{"compound": "hydrolytic cleavage by H₃O⁺(aq) of the Si–N bond in Si(OSiH₃)(NH₂)₂-NHSiH₃ (a molecular model of SiO_xN_y)", "system": "plus 3 explicit H2O, etchant conc. 1 M, proceeding associatively", "method": "ωB97M-V/SMD//B3LYP-D4", "remark": "this method missed its lab check", "Gibbs energy of the fourth intermediate relative to the separated reactants (adduct, 25 °C) [kJ/mol]": -32.3, "Gibbs energy of the fifth transition state relative to the separated reactants (3 H transfers, 25 °C) [kJ/mol]": -7.8, "Gibbs energy of the fifth intermediate relative to the separated reactants (adduct, 25 °C) [kJ/mol]": -72.8, "Gibbs energy of the sixth transition state relative to the separated reactants (Si-N breaks, 25 °C) [kJ/mol]": -54.9, "Gibbs energy of the product complex relative to the separated reactants (25 °C) [kJ/mol]": -94.4}
{"compound": "IrSi(011) surface reaction SiIOC(CH₃)(CHC(CH₃)(O)) → SiOC(CH₃)(CHC(CH₃)(O)) + I (all species adsorbed, Si termination, axes b < a < c)", "method": "rev-vdW-DF2", "remark": "not checked against measurements", "reaction energy (each species adsorbed separately) [eV]": 0.40}
{"compound": "zincite (zinc monoxide)", "system": "As dopant on an O site, charge 0, spin 1/2, about Cs symmetry, nucleus: As with 4 Zn at 2.33 to 2.35 Å, part of the defect and with the most spin", "method": "HSE06 hybrid DFT", "remark": "the isotropic part lacks core polarization; in a test radical the isotropic part was over 25% off the all-electron value", "principal ⁷⁵As hyperfine value (smallest in size) [MHz]": -279, "principal ⁷⁵As hyperfine value (middle in size) [MHz]": -279, "principal ⁷⁵As hyperfine value (largest in size) [MHz]": 348}
{"compound": "24.7° [110] (6̄ 6 5)/(7̄ 7 1) asymmetric tilt grain boundary in CsCl-type NiAl", "method": "r2SCAN meta-GGA", "remark": "a lower structure may exist", "excess volume per area [Å]": 0.37, "shortest Al-Al distance [Å]": 2.60, "shortest Al-Ni distance [Å]": 2.26, "shortest Ni-Ni distance [Å]": 2.33}
{"compound": "cubic BAs", "space_group": "F-43m", "system": "Cr on B's site, neutral, 3 unpaired electrons, 1e20 defects/cm³, 300 K, relaxation-time approximation", "method": "r2SCAN + T-matrix and Boltzmann transport", "remark": "this method missed its lab check; leaves out scattering by the defect's spin or reorientation; rough, as an atom is too loosely held to be harmonic", "phonon frequency (below which 50% of the heat is carried) [THz]": 5.7, "phonon mean free path (below which 50% of the heat is carried) [nm]": 52}
{"compound": "gas-phase reaction GaMe2Cl + H2O → GaMeCl(OH) + CH4", "method": "PBE0-D3(BJ)", "magnitude of the transition state's imaginary frequency [cm-1]": 1388, "O-H distance in the transition state (breaking bond) [Å]": 1.254, "Ga-C distance in the transition state (breaking bond) [Å]": 2.182, "C-H distance in the transition state (forming bond) [Å]": 1.409, "Ga-O distance in the transition state (forming bond) [Å]": 1.956}
{"compound": "monoclinic hafnium(IV) oxide", "space_group": "#14", "system": "Cd dopant on a Hf site, spin state with total moment 2 μB for defect charge +2 and 1 μB for defect charge +1", "method": "HSE06 hybrid DFT", "remark": "the same atoms are lower as another defect; the host itself traps this carrier about as well", "transition level above valence band (+2/+1) [eV]": 0.23, "transition level below conduction band (+2/+1) [eV]": 5.49}
{"compound": "gas-phase protonolysis TS for TiF₄ + H₂O₂ → Ti(OOH)F₃ + HF", "system": "singlet reaction channel", "method": "ωB97X-D3(BJ)", "Ti-F distance (breaking bond) [Å]": 2.09, "Ti-F Mayer bond order (breaking bond)": 0.46, "H-O distance (breaking bond) [Å]": 1.25, "H-O Mayer bond order (breaking bond)": 0.42, "Ti-O distance (forming bond) [Å]": 2.06, "Ti-O Mayer bond order (forming bond)": 0.83}